With r2SCANh, we obtain for Y18Cu6SnSi5S42 (R3, #146) an E_form of -1.79 eV/atom.

With DFT (r2SCAN), we obtain for FeAl6Si2 (P-62m, #189) an E_form of -0.02 eV/atom.